r2SCAN+rVV10 gives an N atom (in C6H18N3Ti; bonded to 2 C and Ti; accepting an H bond from O; one of 3 alike) of the adsorbed product of the step O-H* + Ti(NMe2)4 → O-Ti(NMe2)3* + HNMe2 on hydroxylated hexagonal La2O3(0001), with 10.0 OH per nm² (coverage 0.83 per nm²) (remark: one of several forms of this termination; the surface is metastable, as it has a lower form; the product may have lower forms) a d(N–C) of 1.45 angstrom, a d(N–Ti) of 1.99 angstrom, a H-bond distance as acceptor, measured to the H on the donor O of 1.93 angstrom and a height above the topmost non-hydrogen atom of the adsorbate-free surface of 2.3 angstrom.
RPBE//rev-vdW-DF2 gives the reaction CH4* → CH3* + H* on Al-terminated Al3Ti(110) precovered with 8.6 CH3 per nm² (1.4 nm² cell) (remark: the layer has a lower arrangement that the search missed; the surface itself rearranges; counts from the reactant's rearranged layer; the top may be too high, as its layer is in a higher form than the reactant's; the layer is metastable) a transition-state energy relative to the gas-phase reactant of 3.61 eV and a ΔE_TS relative to the clean surface (gas-phase reference for both) of 1.72 eV.